Computed values

Calculations on an O vacancy near the interface of GeO2 on Ge(111) (3.0 Å into the amorphous GeO2 from interface 1, at a site bonded to 2 Ge) with TASK (remark: one site in one model; one charge is only metastable; not converged with the cell's size; the same calculation in HSE06 missed its lab check) yield an ε(+2/+1) − E_VBM, Ge of -0.43 eV and an ε(+2/0) − E_VBM, Ge of -1.34 eV.